Simulation summary

1. intermetallic AgCo (space group P-6m2, No. 187): PET-OMat-S (machine-learned potential) (remark: without LO-TO splitting) top optical phonon 212 cm-1